First-principles data

V9O22 [P21] by r2SCAN+U => hole effective mass along [100] 16 m₀, effective mass of holes in the b direction 18 m₀